formula; symmetry; system; theory; result
Hf2CN4; P-3m1; (10-11) surface, 8.5 Å film; r²SCAN; surface energy 1.01 J m⁻²
NpB₂ (neptunium diboride); P6/mmm; neutral hydrogen in an interstitial position, 24-atom cell; GGA-PBEsol; largest displacement of a host atom 0.312 angstrom